C10H10ClNO4 (P21/m) was studied in r2SCAN+rVV10, where its electron effective mass along [010] equals 2.5 m_0.

Ca2RaAs2 (P-3m1) was studied in r2SCAN+rVV10, where its energy above the ground-state hull equals 0.0 meV atom⁻¹, its atomisation energy per atom equals 3.81 eV/atom, its theoretical density equals 4.48 g/cm^3 and its energy of formation including the spin-orbit interaction equals -1.363 eV/atom.

Zn2RaO3 (I4/mmm) was studied in r2SCAN, where its volume per atom equals 14 Å3/atom.

Rh2BaAsP (Cmcm) was studied in r2SCAN, where its electric field gradient Vzz at As equals -3.82 ×10²¹ V/m², its EFG asymmetry parameter η at the As site equals 0.22, its size of the As NMR quadrupolar coupling CQ equals 28.7 MHz, its highest ν_NQR(As) equals 14.5 MHz, its electric field gradient Vzz at P equals -2.62 ×10²¹ V/m² and its EFG asymmetry parameter η at the P site equals 0.03.

Bi2YTlO6 (R3) was studied in r2SCAN, where its electron band mass equals 2.30 m_0.

Within r2SCAN, HfTaV2Ge2 (P4mm) is found to have an absorptive part ε2 of the interband dielectric function averaged from 800 to 2500 nm of 41.

Within r2SCAN, Zn2Cu2La3As4 (P-3m1) is found to have a plasma energy of 2.98 eV, a vF,rms of 3.18 ×10⁵ m/s, an electrical resistivity times electron MFP of 19.7 ×10⁻¹⁶ Ω m², a minimum plasma frequency of 1.99 eV, a Drude plasma energy (maximum over directions) of 3.36 eV and a product of bulk resistivity and mean free path (ρ0λ) along the optimal axis of 16.3 ×10⁻¹⁶ Ω m².

YKP2O7 (P21/c) was studied in r2SCAN, where its out-of-plane hole effective mass (⊥ ab) equals 3.0 m_0, its mh* along b equals 7.0 m_0 and its a-axis hole mass mh,a equals 13 m_0.

GaK2Cl4F (P4/mmm) was studied in r2SCAN+SOC, where its valence-band spin splitting Δv equals 0.00 meV, its linear spin-splitting coefficient for holes equals 0.00 eV Å, its conduction-electron spin splitting equals 0.00 meV and its spin-splitting coefficient αCB equals 0.00 eV Å.

Within r2SCAN+rVV10, C11H9Cl2N3O5 (P-1) is found to have a closest C–Cl contact distance of 1.72 Å.

Pt4RhNb (C2/m) was studied in r2SCAN, where its shear modulus equals 105 GPa, its modulus of elasticity equals 279 GPa, its transverse contraction ratio equals 0.33, its theoretical density equals 17.7 g/cm^3, its modulus of hydrostatic compression equals 272 GPa and its elastic anisotropy index Aᵁ equals 0.45.

Within r2SCAN, CuSr2F8 (P-1) is found to have an energy above the ground-state hull of 87 meV atom⁻¹, an atomisation energy per atom of 4.16 eV/atom and a theoretical density of 4.32 g/cm^3.

RuBiSe (P21/c) was studied in r2SCAN, where its number of 4p electrons per selenium atom in filled states equals 4.2 and its centre of gravity of the occupied Se 4p states with respect to the top of the valence band equals -4.19 eV.

NaErO2 (R-3m) was studied in HSE06 (remark: 4f levels left out), where its computed bandgap energy equals 5.9 eV.

BaAg2SiTe3Se (Cm) was studied in r2SCAN+rVV10, where its electron DOS effective mass equals 0.42 m_0, its Nc at 300 K equals 6.9e+18 cm^-3, its E_CB2 − E_CB1 equals 1.48 eV, its effective hole mass equals 0.37 m_0, its hole DOS effective mass equals 0.37 m_0 and its Nv at 300 K equals 5.7e+18 cm^-3.

Within r2SCAN+rVV10, Ba8Bi5Se (I-4) is found to have a plasma energy of 1.31 eV, a vF,rms of 2.04 ×10⁵ m/s, an electrical resistivity times electron MFP of 64.4 ×10⁻¹⁶ Ω m², a minimum plasma frequency of 1.30 eV, a Drude plasma energy (maximum over directions) of 1.34 eV and a product of bulk resistivity and mean free path (ρ0λ) along the optimal axis of 61.8 ×10⁻¹⁶ Ω m².

VRhNiS4 (Imma) was studied in r2SCAN, where its closest Ni–S contact distance equals 2.19 Å, its closest V–S contact distance equals 2.38 Å and its closest Rh–S contact distance equals 2.39 Å.

A15 Nb3Ge (Pm-3n) was studied in r2SCAN, where its ε″ (interband, 0.5 eV) equals 80, its ε″ (interband, 0.75 eV) equals 51, its ε″ (interband, 1 eV) equals 37, its ε″ (interband, 1.25 eV) equals 40, its ε″ (interband, 1.5 eV) equals 37 and its ε″ (interband, 2 eV) equals 26.

Experiment gives Ca2P2O7 (phase not stated) an optical gap of 8.3 eV. Within r2SCAN, Ca2P2O7 (P21/c) is found to have a computed bandgap energy of 6.3 eV.

InIr2Nb2Sb (I-42d) was studied in r2SCAN, where its 11 component of the elastic stiffness tensor in Voigt notation equals 278 GPa, its 12 component of the elastic stiffness tensor in Voigt notation equals 137 GPa, its 13 component of the elastic stiffness tensor in Voigt notation equals 138 GPa, its 33 component of the elastic stiffness tensor in Voigt notation equals 276 GPa, its 44 component of the elastic stiffness tensor in Voigt notation equals 77.7 GPa and its 66 component of the elastic stiffness tensor in Voigt notation equals 78.5 GPa.

Ga2Pt3Pd (Pmc21) was studied in r2SCAN, where its computed bandgap energy equals 0.0 eV.

Within HSE06, PuIn2O6 (P42/mnm) is found to have a computed bandgap energy of 2.5 eV.

Within r2SCAN+U, NiZn2AsO6 (C2/c) is found to have an electron band mass of 3.50 m_0.

CdMgBaAs2 (P3m1) was studied in r2SCAN+rVV10, where its energy separation between the two highest valence bands equals 0.00 eV.